DFT results

Crystal; Space group; System; Method; Remark; Result
TaNi7; Fm-3m; +1.5% uniaxial strain along [110]; DFT (PBEsol); -; volume 11.2 Å³ per atom
intermetallic Ti2Ta5; I4/mmm; ε_biax = -3.6% in the (100) plane; DFT (r2SCAN); -; "density of states within about 0.2 eV of the Fermi level 1.534 states/eV per atom; energy relative to the unstrained cell 24.52 meV/atom; mean in-plane stress, positive in tension -5.064 GPa"
Ti4MoSi3; Cmmm; at 2 GPa; DFT (r2SCAN); -; density of states within about 0.2 eV of the Fermi level 0.815 states/eV per atom
barium indium bismuth oxide (Ba2InBiO6); Fm-3m; -; hybrid DFT (HSE06); -; calculated band gap 0.84 eV
SSe2TeZn4; Pmm2; -; WC; -; "shear modulus (Hill average) 24.81 GPa; Young's modulus (Hill average) 65.71 GPa; Poisson's ratio (Hill average) 0.324; longitudinal speed of sound in a polycrystal 4.308 km/s; transverse speed of sound in a polycrystal 2.197 km/s"
Ge3Hf3O18Y4; Cm; -; r²SCAN+rVV10; doubtful; hole mass (harmonic mean over directions) 1.550 m_e
iron iridium oxide (FeIrO4); I41md; -; MACE-MPA-0 (machine-learned potential); -; "shear modulus (Hill average) 73.15 GPa; Young's modulus (Hill average) 195.3 GPa; Poisson's ratio (Hill average) 0.335; longitudinal speed of sound in a polycrystal 6.115 km/s; transverse speed of sound in a polycrystal 3.048 km/s; elastic Debye temperature 458.2 K"
Al3Au2GaMn2Rh4Ti4; Fmm2; +3% axial strain in the [010] direction; DFT (r2SCAN); -; volume 14.3 Å³ per atom
calcium thallium oxide (CaTlO3); Pm-3m; -; DFT (PBEsol); -; calculated band gap 0.00 eV
intermetallic Ir4Ni5Pt; Amm2; -; DFT (r2SCAN); doubtful; volume 12.6 Å³ per atom
barium silver indium selenide (BaAg2InSe4); I-42m; -; DFT (LDA); -; density of states within about 0.2 eV of the Fermi level 0.314 states/eV per atom
B6PAs3Sb2; P3m1; -; GAM; -; volume 14.7 Å³ per atom
intermetallic Ag9InSn2; P-6m2; ε_biax = +1.5% in the (0001) plane; PET-OMat-S (machine-learned potential); -; "energy relative to the unstrained cell 2.875 meV/atom; mean in-plane stress, positive in tension 1.245 GPa"
lead cadmium selenide (PbCd4Se5); I4/mmm; -; DFT (r2SCAN); -; formation energy -0.63 eV per atom
C32H34N2O2S2; P-1; at 1.5 GPa; PET-OMat-S+D3(BJ) (machine-learned potential); -; lowest optical phonon at the zone centre (negative if imaginary) 47.79 cm⁻¹
Hg2Mg2SSe3; R3m; +0.75% axial strain in the [1-100] direction; hybrid DFT (HSE06); -; "lattice constant a 4.266 Å; lattice constant c 41.38 Å; density 5.522 g/cm³; mean distance to the nearest neighbour 2.568 Å; shortest distance from Se to its first shell of neighbours 2.579 Å; longest distance from Se to its first shell of neighbours 2.672 Å"
Mg8Se5Te3; Cm; -; SOGGA; -; electron effective mass 0.19 electron masses
GeHfO3; R3m; -; DFT (LDA); -; formation energy -2.77 eV per atom
potassium zinc cadmium hydride (K6ZnCdH10); I-42m; ε_biax = +2% in the (001) plane; DFT (r2SCAN); -; "lattice constant a 7.678 Å; lattice constant c 11.26 Å; density 2.113 g/cm³; mean distance to the nearest neighbour 2.174 Å; shortest distance from H to its first shell of neighbours 1.652 Å; longest distance from H to its first shell of neighbours 2.821 Å"
C2Cl16Si6; P-1; P = 1.5 GPa; GW (G₀W₀@r²SCAN); -; calculated band gap 7.25 eV
BaGd2S3; C2/m; -; DFT (PBEsol); -; "density of states within about 0.4 eV of the Fermi level 1.181 states/eV per atom; largest spin moment on one atom 6.891 μB"
yttrium tantalum niobium oxide (Y2TaNbO8); P2; -; MACE-MPA-0+D3(BJ) (machine-learned potential); -; formation energy -3.40 eV per atom
intermetallic YTiPd6; Pmm2; -; DFT (PBEsol); -; volume 15.7 Å³ per atom
Sr4PSbICl; P1; -; CAM-B3LYP; -; calculated band gap 4.58 eV